First-principles data

Calculations on a shorted capacitor of wurtzite Al0.67Sc0.33N (0001) between Mo(110) electrodes (8 cation planes thick, ordered alloy with zigzag chains of the rarer cation, bcc Mo strained to fit the film, abrupt single-domain model, with Ta in place of the metal of the electrode's first plane at its top interface) with r²SCAN+rVV10 (remark: not checked against measurements) yield a change in mean electron barrier of both interfaces on polarization reversal (Pup − P_down) of 0.15 eV, an energy asymmetry between the polar states, E(Pup) − E(P_down) of 0.23 J m-2 and a VTE at which both polarities are equally favorable in energy (first-order estimate) of -0.10 V.